First-principles data

W_4 on clean Si(100)-p(2×2) with buckled dimers, lowest-energy structure found, unreacted with the surface / HSE06+D3(BJ)//r2SCAN+rVV10 (remark: the same calculation in r2SCAN+rVV10 missed its lab check; an atom lies within the surface; a much lower form may have been missed; rests on an intact structure that is metastable against reacting with the surface; the program warned about an electronic state; the flat form isn't level) / per-atom atomisation energy of the adsorbed cluster into gas-phase atoms, leaving the clean slab: 6.31 eV / reaction energy for dissociation into adsorbed fragments of 2 and 2 atoms: 1.71 eV
a 2-atom Ni cluster on a free monolayer of MoS2, with one top S in 16 missing, lowest form found, unreacted with the surface / HSE06+D3(BJ)//r2SCAN+rVV10 (remark: the same calculation in r2SCAN+rVV10 missed its lab check) / per-atom atomisation energy of the adsorbed cluster into gas-phase atoms, leaving the clean slab: 2.91 eV